crystal; symmetry; system; functional; remark; result
B₂NP; -; thin (112̄0)-oriented layer, about 7 Å thick (on the ordered crystal's own axes); LDA; -; conduction band minimum below the vacuum level 5.12 eV
monoclinic Pt₃Se₂Te₄; Cm; (010)-oriented surface, 6.0 Å film; PBE; -; work function Φ 5.12 eV
Bi₄S₃Te₃; -; I on the S site (3-fold site) in a sheet, 1 in 6; revPBE+D3(BJ); doubtful; work function Φ 4.39 eV
LaPt3Ga2; P6/mmm; -; MS2; -; N(E) within ~0.4 eV of EF 0.382 states/eV per atom
δ3-molybdenum mononitride; -; S on the N site (site 2 of 2), 1 in 16; r2SCAN; -; N(E) within ~0.4 eV of EF 0.376 states/eV per atom
monoclinic TaNbC₂; C2/m; -; PBEsol; -; average volume per atom 11.0 Å³ per atom
hexagonal MoSiC₂; P6₃mc; neutral Mo vacancy, 32-atom cell, from the pure elements; r2SCAN; doubtful: it includes the strain energy of another functional's geometry; formation energy 2.23 eV
tetragonal Fe₃Co; P4/mmm; Mn on the Co site, 25% Mn; WC; -; "N(E) within ~0.4 eV of EF 0.841 states/eV per atom; electron spin polarization in an energy window around EF 21.13 %; net magnetic moment of the simulation cell (spin only) 34.69 Bohr magnetons; maximum spin magnetic moment on a single atom 2.441 Bohr magnetons"
MgCdIn4O8; F-43m; -; revPBE+D3(BJ); -; "Hill-averaged shear modulus GH 44.85 GPa; aggregate Young's modulus Y (VRH) 120.7 GPa; elastic stiffness coefficient c11 170.9 GPa; elastic stiffness coefficient c12 109.5 GPa"
rhombohedral ScAlSb₂; R3m; -; r2SCAN; -; "computed largest energy gap near the Fermi level 1.089 eV; computed highest occupied to lowest unoccupied eigenvalue gap 1.089 eV"
monoclinic TiAg; C2/m; -; PET-MAD-S 1.6 (machine-learned potential); -; mixing energy relative to Ti and Ag in the P63/mmc structure 119.7 meV per atom
monoclinic Mg₃AlCd₃; Cm; -; LDA; -; "average distance from Al to its 12 nearest neighbors 2.999 Å; average distance from Cd to its 12 nearest neighbors 3.041 Å"
monoclinic AgAl₅; P2/m; (001)-oriented surface, 6.9 Å film; r2SCAN; -; N(E) within ~0.2 eV of EF 0.489 states/eV per atom
trigonal Ta₂Mo₂SSe₇; P3m1; neutral Ta vacancy (next to 3 S and 3 Se), 36-atom cell, from the pure elements; PBEsol; doubtful: it includes the strain energy of another functional's geometry; formation energy 4.16 eV
B1 zirconium carbide; -; O on the C site, 1 in 16; MACE-MPA-0 (machine-learned potential); -; energy of substitution -4.04 eV
trigonal Ru₂WN₃; P3m1; neutral Ru vacancy (site 1 of 4), 48-atom cell, from the pure elements; r2SCAN; doubtful: it includes the strain energy of another functional's geometry; formation energy 1.14 eV